Calculated properties

According to DFT (r2SCAN), B20 CoSi(001)/TiN(111) CSL heterointerface (Ti-terminated TiN) with interstitial N (one solute atom per 1.15 nm², matched at 6:15 surface cells, rotated by 0°, TiN strained by 1.5% and -2.4%) (remark: not checked against measurements; an idealized interface, with no sites tried inside the TiN; the host has moments that may be an artifact; the interface was relaxed in a higher electronic state; the conductor would break within itself first) has a free-surface segregation energy from an interstitial site in bulk CoSi (negative if bound) (solute on the TiN fracture surface) of -5.54 eV.